* NiMoO$_{4}$ in Cmcm: r²SCAN+U+rVV10 rigidity modulus 47 GPa, elastic modulus (E) 117 GPa